At the transition-state theory on PBE0-D3(BJ) level, the gas-phase reaction AlH2(SiH3) → AlH + SiH4 (remark: not checked against measurements) shows a log10(k∞/s⁻¹) at 200 °C of -6.6, a log10(k∞/s⁻¹) at 300 °C of -3.3 and a log10(k∞/s⁻¹) at 400 °C of -1.0.
At the HSE06 level, N in an interstitial position (N(i)) in HfZrO4 (space group Pc) (polar orthorhombic phase, Hf and Zr in alternate (001) planes, charge -2, spin 1/2, about C1 symmetry, nucleus: N with 1 O at 2.05 Å, 2 Zr at 2.11 to 2.27 Å and 2 Hf at 2.11 to 2.46 Å, part of the defect and with the most spin) (remark: this charge is never the stable one) shows a ¹⁴N principal hyperfine coupling constant (smallest in magnitude) of -11.8 MHz, an intermediate-magnitude principal value of the ¹⁴N hyperfine tensor of -12.2 MHz, a principal ¹⁴N hyperfine coupling constant of largest magnitude of 82.6 MHz and a core-polarization contribution to the ¹⁴N isotropic hyperfine coupling constant of -32.6 MHz.
At the optB88-vdW//rev-vdW-DF2 level, the decomposition of surface-bound SiH3F to surface-bound SiH3 and fluorine adatom on Mo(110) (remark: not checked against measurements) shows a reaction energy at infinite separation of the adsorbed species of 0.13 eV.
According to r2SCAN+rVV10, a freestanding HfO2 membrane with (101) faces and 5 cation layers, derived from the tetragonal P42/nmc polymorph (indexed using lattice constants 3.6 × 3.6 × 5.2 Å, O-to-N exchange, 1 × (3 O out, 2 N in) per face per lateral cell of 45 Å²) (remark: not checked against measurements; it may have no barrier to the lower form; only metastable) has an effective coordination number in cation layer 1 from the surface, averaged over both faces of 5.6, an effective coordination number in cation layer 2 from the surface, averaged over both faces of 6.8 and an effective coordination number in cation layer 3 from the surface, averaged over both faces of 6.7.